DFT results

## otherwise uncovered (101̄0) surface of GaN, reaction NH3(g) + H* → NH2* + H2(g) (exchange with a surface group; the molecule's H atom bonds to the surface group's H atom, and the rest of the molecule stays on the surface) at a surface Ga atom, 1.32 nm² simulation cell
r2SCAN+rVV10 results
Bader charge of the reacting Ga atom at the transition state: 1.66 e
Bader charge of the reacting N atom at the transition state: -1.28 e